Simulation summary

1. trigonal palladium indium selenide (Pd2InSe3) [No. 164]: r2SCAN mean Bader basin volume V_Bader of Pd 17.6 Å^3, mean Bader basin volume V_Bader of In 20.9 Å^3, mean Bader basin volume V_Bader of Se 23.7 Å^3
2. orthorhombic Ti2NbIr intermetallic [No. 40]: r2SCAN ħω_p 3.03 eV, root-mean-square Fermi velocity 2.73 ×10⁵ m/s, interconnect figure of merit ρλ 16.1 ×10⁻¹⁶ Ω m², ħω_p,min 2.97 eV, largest principal plasma frequency 3.06 eV, ρ0λ along the best axis 16.0 ×10⁻¹⁶ Ω m²